Simulation summary

crystal & space group & functional & result & experimental value \\
\hline
Xe & Im-3m & HSE06+D3 & density 3.007 g/cm³; mean distance to the nearest neighbour 4.550 Å; lattice constant a 5.254 Å; mean distance from the Xe site to its 8 nearest neighbours 4.550 Å & Xe (fcc, Fm-3m): density 3.78 g/cm³ \\
TaW$_2$Se$_4$Te$_2$ & P3m1, no. 156 & r²SCAN+rVV10 & density 8.899 g/cm³; mean distance to the nearest neighbour 2.624 Å; lattice constant a 3.377 Å; lattice constant c 21.15 Å; mean distance from the Ta site to its 6 nearest neighbours 2.776 Å & - \\
Hg$_2$PbTe$_3$ & Cmc2$_1$, no. 36 & DFT (r2SCAN) & density 7.036 g/cm³; mean distance to the nearest neighbour 2.874 Å; lattice constant a 14.09 Å; lattice constant b 8.872 Å; lattice constant c 7.486 Å; mean distance from the Pb site to its 4 nearest neighbours 3.164 Å & - \\
WSb$_4$ & C2/c, no. 15 & DFT (r2SCAN) & density 8.262 g/cm³; mean distance to the nearest neighbour 2.702 Å; lattice constant a 6.466 Å; lattice constant b 13.04 Å; lattice constant c 6.810 Å; β of the conventional cell 110.0 ° & - \\